Simulation summary

SrRuVO6 (space group P3), at 600 K by r2SCAN meta-GGA -> phonon frequency below which 50% of the heat is carried 61 cm⁻¹, phonon frequency below which 90% of the heat is carried 176 cm⁻¹
Ba2ZrTe2S2 (space group I4/mmm) by r2SCAN+rVV10 -> atomic volume 31.4 Å³ per atom